Computed values

1. initially bare Si(111), with adatoms and rest atoms (2×2), after adsorbing 0.7 HF per nm², 1.53 nm² cell: r²SCAN+rVV10 (remark: a rebuilt layer, which a real surface needn't reach) mean Bader charge (added H bonded to 1 Si) -0.66 e, mean H-Si bond length (added H bonded to 1 Si) 1.494 Å
2. fluorinated anatase TiO2(101) with 5.2 terminal and 5.2 bridging F per nm², after replacement of 0.9 O per nm² by 2 F each, A = 1.16 nm² per surface cell: r²SCAN+rVV10 (remark: a rebuilt layer, which a real surface needn't reach) mean Bader charge (added F bonded to 1 Ti) -0.57 e, mean F-Ti bond length (added F bonded to 1 Ti) 1.743 Å
3. α-quartz SiO2(10-10) with 7.6 vicinal silanols per nm², after adsorbing 6.1 HCl per nm², A = 1.31 nm² per surface cell: r²SCAN+rVV10 mean Bader charge (added Cl bonded to 1 H) -0.44 e, mean Cl-H bond length (added Cl bonded to 1 H) 1.375 Å
4. a rearranged form of bare monoclinic ZrO2(001), after adsorbing 11.2 HBr per nm², 1.07 nm² cell: r²SCAN+rVV10 (remark: a rebuilt layer, which a real surface needn't reach) mean Bader charge (added Br bonded to 1 Zr) -0.58 e, mean Br-Zr bond length (added Br bonded to 1 Zr) 2.577 Å